First-principles data

r2SCAN+rVV10 gives La6Cu6O17 in C2/m a formation energy of -2.28 eV/atom.
r2SCAN gives half-Heusler yttrium palladium bismuthide a formation energy of -1.05 eV/atom.
r2SCAN gives Ga8Cu3Mg3 in Immm a formation energy of -0.13 eV/atom.
r2SCAN predicts that Pt7Ni3 in P4/mmm has a formation energy of -0.09 eV/atom. In the lab, Pt0.7Ni0.3 (alloy, Fm-3m) shows a formation enthalpy of -7.238 kJ/mol (298 K, solid solution, from solid Pt and Ni).
r2SCAN gives Ba3NiRuIrO9 in P-3m1 a formation energy of -1.98 eV/atom.
r2SCAN+rVV10 gives Bi2CeO4Se in P4/mmm a formation energy of -2.09 eV/atom.
r2SCANh gives GeSiO4 in P3121 a formation energy of -2.40 eV/atom.
r2SCAN gives Fe2Mn13 in C2/m a formation energy of 0.05 eV/atom.
r2SCAN gives WVZr in Imma (spin polarization neglected) a formation energy of -0.07 eV/atom.
MS2 predicts that Bi4InPd15 in P4/mmm has a formation energy of -0.30 eV/atom.
r2SCAN predicts that In6Ba4O13 in Iba2 has a formation energy of -2.20 eV/atom.
r2SCAN predicts that alpha-AlYbB4 has a formation energy of -0.51 eV/atom.
r2SCAN gives Al3Ni2 in I4/mmm a formation energy of -0.53 eV/atom. In the lab, Al3Ni2 (hexagonal, P-3m1) shows a formation enthalpy of -282.4 kJ/mol, or -0.5854 eV/atom (298 K).
r2SCAN predicts that BaMg6Hg2 in P4/mmm has a formation energy of -0.23 eV/atom.
r2SCAN predicts that W3TiRb2O12 in R-3m has a formation energy of -2.54 eV/atom.
r2SCAN+D4 gives Ta4TeSe in P4mm a formation energy of -0.39 eV/atom.
r2SCAN gives Mn6Ra7O19 in C2/m a formation energy of -2.56 eV/atom.
r2SCAN gives MgHf3N4 in R-3m a formation energy of -1.77 eV/atom.
r2SCAN+rVV10 gives Zn3Mg8CaTe12 in P1 a formation energy of -0.93 eV/atom.
rev-vdW-DF2 predicts that RhNdCl in R-3m has a formation energy of -1.43 eV/atom.
r2SCAN gives beta-PrZnPO in R-3m a formation energy of -2.02 eV/atom.
vdW-DF3-opt2 predicts that ordered MgTe0.25Se0.5S0.25 in R3m has a formation energy of -1.20 eV/atom.
r2SCAN predicts that MoHfO4 in Cmmm has a formation energy of -2.83 eV/atom.
r2SCAN+rVV10 predicts that ordered BeSiAs1.5P0.5 in C2 has a formation energy of -0.33 eV/atom.